Simulation summary

Compound  Space group  Case  Method  Remark  Surface energy σ [J m⁻²]
MgCe2Ni2  P4/mbm  (100) surface, 3.7 Å film  PET-OMat-S (machine-learned potential)  -  0.7
strontium calcium fluoride SrCaF2  R-3m  (11-20)-oriented surface, 12.3-Å-thick slab  DFT-LDA  doubtful: it includes the strain energy of another functional's geometry  0.8
intermetallic Zr2Rh2Au(100) surface  P4/mbm  7.3-Å-thick slab  r2SCAN meta-GGA  doubtful: the cells may differ in a second way, such as a distortion that only some of them made, so their differences needn't come from the stated change  1.9
Zn2MgSSe2(100) surface  I-4m2  4.0-Å-thick slab  r2SCAN meta-GGA  -  0.4
Z-phase CrNbN(110) surface  -  10.6-Å-thick slab  DFT-LDA  doubtful: it includes the strain energy of another functional's geometry  2.4
tantalum niobium vanadium carbide TaNb2VC2  P3m1  (11-20)-oriented surface, 6.1-Å-thick slab  r2SCAN meta-GGA  -  3.4
rubidium scandium telluride RbScTe2  P6_3/mmc  (11-20)-oriented surface, 4.3-Å-thick slab  MACE-MPA-0+D3(BJ) (machine-learned potential)  -  0.4
Pd3CuIn2  P4/mmm  (110) surface, 9.2 Å film  HSE06 hybrid DFT  doubtful: it includes the strain energy of another functional's geometry  0.9
NbNaKOF5(100) surface  P4/nmm  6.0-Å-thick slab  DFT (PBEsol)  -  0.2
intermetallic Ir3Co4Pt(110) surface  P4mm  9.3-Å-thick slab  PET-OMat-S (machine-learned potential)  -  2.5
CdAg2GeSe2Te2(110) surface  Fmm2  15.3-Å-thick slab  DFT (PBEsol)  -  0.3
intermetallic Ti2TaMo2(0001) surface  R-3m  4.6-Å-thick slab  HSE06 hybrid DFT  doubtful: it includes the strain energy of another functional's geometry  2.4
intermetallic Mg4Rh5Zn(110) surface  P4/mmm  4.3-Å-thick slab  r2SCAN meta-GGA  -  1.7
SrMg2Y  P4/mmm  (110) surface, 8.4 Å film  MACE-MPA-0 (machine-learned potential)  -  0.6
intermetallic HgCd2(001) surface  I4/mmm  8.7-Å-thick slab  DFT (PBEsol)  -  0.8
Cu2GeS2Te(100) surface  Imm2  5.9-Å-thick slab  HSE06 hybrid DFT  doubtful: it includes the strain energy of another functional's geometry  0.4